{"compound": "trigonal lanthanum scandium borate(10-11)", "system": "outermost layer O, subsurface O and Sc, from the bulk band edges", "method": "r²SCAN", "IP [eV]": 6.96}
{"compound": "cubic LaCu7O12(100)", "space_group": "Im-3", "system": "outermost layer 2 O, subsurface 2 O and 4 Cu, from the bulk band edges", "method": "HSE", "IP [eV]": 7.31}
{"compound": "orthorhombic CsTaB2O6", "space_group": "Pmn2_1", "system": "Si incorporated on the B sublattice, at the chemical potential limit most favorable to the defect", "method": "r²SCAN with HSE06 band edges", "defect formation energy E^f for a mid-gap Fermi level [eV]": 1.53}
{"compound": "Ca2LaNbO6", "space_group": "R3", "system": "La on Nb's site", "method": "HSE", "remark": "further charges may be stable", "(1-/2-) charge transition level above the VBM [eV]": 0.98, "(1-/2-) charge transition level below the CBM [eV]": 4.34}
{"compound": "trigonal Ge2Sb2Se5", "space_group": "P-3m1", "method": "r²SCAN+rVV10", "cell volume per atom [Å³ per atom]": 24.9}
{"compound": "monoclinic RbAg3S2", "space_group": "C2/m", "system": "Cl incorporated on the S sublattice, crystallographic site 4i, (x, y, z) = (0.48, 0, 0.77)", "method": "r²SCAN with HSE06 band edges", "(1+/0) charge transition level above the VBM [eV]": 1.12, "(1+/0) charge transition level below the CBM [eV]": 0.02}
{"compound": "orthorhombic YPd(110)", "space_group": "Cmcm", "system": "outermost layer Pd, subsurface Y", "method": "r²SCAN", "outward shift δz of outer Pd atoms with respect to mid-slab [Å]": -0.24}
{"compound": "triclinic Na4PbO4 (sodium orthoplumbate)", "space_group": "P-1", "system": "O vacancy, crystallographic site 2i, (x, y, z) = (0.01, 0.69, 0.62)", "method": "DD-RSH-CAM", "remark": "further charges may be stable", "(2+/1+) charge transition level above the VBM [eV]": 2.70, "(2+/1+) charge transition level below the CBM [eV]": 2.11, "(1+/0) charge transition level above the VBM [eV]": 2.97, "(1+/0) charge transition level below the CBM [eV]": 1.84}
{"compound": "hexagonal Y3CuGeSe7", "space_group": "P6_3", "system": "Y vacancy", "method": "r²SCAN with HSE06 band edges", "remark": "further charges may be stable", "(1+/2-) charge transition level above the VBM [eV]": 0.46, "(1+/2-) charge transition level below the CBM [eV]": 1.60, "(2-/3-) charge transition level above the VBM [eV]": 1.02, "(2-/3-) charge transition level below the CBM [eV]": 1.04}
{"compound": "kyanite-type Al2GeO5(001)", "system": "outermost layer 2 O, subsurface Al, from the bulk band edges", "method": "HSE", "IP [eV]": 8.97}
{"compound": "orthorhombic V4WMo3(011)", "space_group": "Pmmm", "system": "outermost layer VMo, subsurface VMo and VMo", "method": "r²SCAN", "workfunction [eV]": 3.85}
{"compound": "tetragonal TlReO2F4", "space_group": "P-42_1m", "method": "r²SCAN+rVV10", "nearest-neighbour Re–O distance [Å]": 1.68, "nearest-neighbour Re–F distance [Å]": 1.87, "nearest-neighbour Tl–F distance [Å]": 2.58}